Q: What does r2SCAN ΔSCF on r2SCAN+rVV10 geometries give for a surface Rh atom (bonded to 9 Rh, and to F of the adsorbate; level with the adsorbate-free surface's top heavy atom; one of 6 alike) beside reacted XeF2 (split into Xe (on Rh) and 2 × F (on Rh)) on pristine rhodium (111) substrate (1.01 nm⁻² coverage) (remark: its lab check passed, but had no case like this; other products may be lower)?
A: The Rh 3d5/2 binding energy (referenced to the Fermi level, calibrated to one measured line) is 306.83 eV, the Rh 3d5/2 core-level shift with respect to the substrate line is -0.39 eV, the initial-state contribution to the Rh 3d5/2 core-level shift relative to the substrate peak is -0.40 eV and the Rh 3d5/2 core-level shift from the substrate line (final-state part only) is 0.01 eV.